Computed values

We ran HSE on HfZrTi4Mo2C6 (space group Pm) and found that its heat of formation is -0.64 eV/atom. When IrGa2Al6 (space group P-62m) is calculated with WC (remark: doubtful: it includes the strain energy of another functional's geometry), the heat of formation is -0.27 eV/atom. When ZrTaPt8 (space group Cmmm) is calculated with MACE-MPA-0 (machine-learned potential), the heat of formation is -0.38 eV/atom. When Na2LiCu3Ge6 (space group R32) is calculated with optB86b-vdW (remark: doubtful: it includes the strain energy of another functional's geometry), the heat of formation is 0.13 eV/atom.